Computed values

CsRbMgI4 [I4mm]; r²SCAN+rVV10; mixing energy relative to Cs2MgI4 and Rb2MgI4 in the I4/mmm structure: 1.465 meV/atom